{"formula": "mixed H/I-terminated Si(110), made from the one-H-per-top-Si-atom surface by replacing 2.4 H per nm² with I", "case": "1.25 nm² surface cell", "xc": "r2SCAN+rVV10", "mean Bader charge (added I bonded to 1 Si) [e]": -0.53, "mean I-Si bond length (added I bonded to 1 Si) [Å]": 2.485}
{"formula": "low-cristobalite SiO2(101) with 4.9 single silanol groups per square nanometre", "case": "reaction O-ZnCl* + Sb(SiMe3)3 → O-Zn(Sb(SiMe3)2)* + SiMe3Cl (ligand swap with a co-reactant; following O-H* + ZnCl2 → O-ZnCl* + HCl; the grafted Zn is bonded to one O and one OH of the surface), 1.63 nm² surface cell", "xc": "r2SCAN+rVV10", "Zn-Sb distance at the transition state (a bond that the reaction forms) [Å]": 2.49, "Si-Cl distance at the transition state (a bond that the reaction forms) [Å]": 2.44, "Sb-Si distance at the transition state (a bond that the reaction breaks) [Å]": 3.06, "Zn-Cl distance at the transition state (a bond that the reaction breaks) [Å]": 2.62, "lower bound on the transition state's imaginary frequency [cm-1]": 113}
{"formula": "AlN(000-1) covered with H", "case": "reaction SiH2Cl2(g) + H* → SiH2Cl* + HCl(g) (exchange with a surface group; the molecule's Cl atom bonds to the surface group's H atom, and the rest of the molecule stays on the surface) at a surface N atom, H atop 3 of 4 outermost atoms, 1.00 nm² lateral cell", "xc": "HSE06-D3(BJ)//r2SCAN+rVV10", "remark": "not checked against measurements; a higher saddle may lie on the way", "activation barrier (from the adsorbed state) [eV]": 3.28, "transition-state energy (relative to the separated reactants) [eV]": 1.39, "reverse barrier (from the adsorbed products) [eV]": 1.74}
{"formula": "In-Ga-Zn oxide (amorphous, 1:1:2 metal atomic ratio)", "case": "O atom (bonded to 4 Zn; 2.90 Å from the defect) at an O vacancy holding one H (charge -1; as H on metal; the missing O was bonded to 1 In, 1 Ga and 2 Zn; nearest metals In at 2.0 Å, Zn at 2.0 Å, Zn at 2.1 Å, Ga at 2.2 Å and Zn at 3.4 Å)", "xc": "HSE06 on r2SCAN geometries", "remark": "such values missed their lab check; a learned potential made the glass; metals trap two of the electrons, and in HSE06 such forms are almost never as stable as charge +1", "quadrupole coupling C_Q of ¹⁷O [MHz]": 2.78}
{"formula": "near-interface oxygen interstitial in SiO2/4H-SiC(1-100)", "case": "1.8 Å deep in the 4H-SiC at interface 2, +2 charge state bonded to 1 C + 1 Si, -2 charge state bonded to 3 Si", "xc": "HISS", "remark": "one site in one model; shallow levels aren't counted; includes a wider rearrangement of the stack; the defect moves or rebonds away from this site", "stable charge across the gap of 4H-SiC [e]": 0.00}
{"formula": "gaseous OsH", "case": "name: osmium monohydride", "xc": "binary-encounter-Bethe (BEB) theory on G0W0 levels//ωB97X-D3(BJ)", "remark": "not checked against measurements", "total electron-impact ionization cross section at 50 eV [Å²]": 8.03, "total electron-impact ionization cross section at 70 eV [Å²]": 8.04, "total electron-impact ionization cross section at 100 eV [Å²]": 7.57, "total electron-impact ionization cross section at 200 eV [Å²]": 5.83, "total electron-impact ionization cross section at 500 eV [Å²]": 3.37, "total electron-impact ionization cross section at 1000 eV [Å²]": 2.03}
{"formula": "Ta4N5", "sg": "I4/m", "case": "Zn migration by the interstitial mechanism", "xc": "PBEsol on r2SCAN geometries", "remark": "not checked against measurements", "migration barrier (along [001]) [eV]": 5.42, "upper bound on the migration barrier (in all three dimensions) [eV]": 5.44, "solution energy at the highest saddle (against bulk Zn) [eV]": 7.57}
{"formula": "amorphous Ga-Zn oxide (Ga:Zn = 1:1)", "case": "Ga atom (bonded to 4 O; to 5 O without the defect; 2.23 Å from the defect) at an O vacancy (charge +2; the missing O was bonded to 1 Ga and 3 Zn; nearest metals Ga at 2.2 Å, Zn at 2.7 Å, Zn at 2.8 Å, Zn at 2.8 Å and Zn at 3.1 Å)", "xc": "DFT-r2SCAN", "remark": "such values missed their lab check; a learned potential made the glass; includes a lasting rearrangement of the glass", "quadrupole coupling C_Q of ⁷¹Ga [MHz]": 19.3, "field-gradient asymmetry η": 0.32}